RPBE on rescaled r2SCAN geometries gives a free-standing 0.46 nm thick (111) film of Mo in Im-3m (5 atomic layers) a density of states at the Fermi level of 0.781 states/(eV atom).
r2SCAN meta-GGA predicts that a free-standing 0.6 nm thick (001) film of PtSi in Pnma (8 atomic layers, both faces Si-terminated and cut 0.66 Å above the next Pt layer) has a density of states at the Fermi level of 0.437 states/(eV atom).
r2SCAN meta-GGA gives a free-standing 1.78 nm thick (111) film of Ir in Fm-3m (8 atomic layers, with 7.8 O atoms/nm² adsorbed in an ordered layer on the top face) a DOS at E_F per conductor atom of 1.04 states/(eV atom).
LDA on PBEsol geometries gives O atoms dispersed at random in the lattice interstices of AlIr in Pm-3m (defect-to-lattice-site ratio 2.8:100) a density of states at the Fermi level of 0.24 states/(eV atom).
DFT (PBEsol) predicts that Co lattice sites left vacant at random in cobalt monosilicide (CoSi) in P2₁3 (12% of Co sites, equivalent to 6.2 per 100 total lattice sites) has a density of states at the Fermi level of 0.27 states/(eV atom).
PBEsol on rescaled r2SCAN geometries predicts that a free-standing 1.12 nm thick (111) film of RuAl in Pm-3m (13 atomic layers, both faces Al-terminated, with 6.5 Cl atoms/nm² adsorbed in an ordered layer on the top face) has a DOS at E_F per conductor atom of 0.956 states/(eV atom).
RPBE on rescaled r2SCAN geometries gives a free-standing (110) slab, 0.68 nm thick, of tungsten silicide (WSi₂) in I4/mmm (3-atomic-layer slab, ordered H adsorption on the top side at a coverage of 5.6 × 10¹⁴ atoms/cm²) a DOS at E_F per conductor atom of 0.736 states/(eV atom).
r2SCAN meta-GGA gives a free-standing wire, 0.47 nm across and running along [001], of nickel monosilicide (NiSi) in Pnma (8 atoms/cell, cell formula Ni₄Si₄) (remark: magnetic here, unlike the bulk, perhaps spuriously) a density of states at the Fermi level of 0.389 states/(eV atom).
PBEsol on rescaled r2SCAN geometries predicts that a free-standing (100) slab, 0.76 nm thick, of elemental rhodium (Rh) in Fm-3m (4-atomic-layer slab, ordered Cl adsorption on the top side at a coverage of 6.9 × 10¹⁴ atoms/cm²) has a DOS at E_F per conductor atom of 1.64 states/(eV atom).
PBEsol on rescaled r2SCAN geometries gives a free-standing 0.91 nm thick (010) film of TiSi in Pnma (5 atomic layers) a density of states at the Fermi level of 0.335 states/(eV atom).
DFT (PBEsol) gives N atoms dispersed at random in the lattice interstices of elemental tantalum (Ta) in Im-3m (defect-to-lattice-site ratio 3.0:100) a density of states at the Fermi level of 1.1 states/(eV atom).
PBEsol + non-self-consistent spin-orbit coupling on rescaled r2SCAN geometries gives a free-standing (111) slab, 3.1 nm thick, of gold (Au) in Fm-3m (thickness of 13 atomic planes) a density of states at the Fermi level of 0.314 states/(eV atom).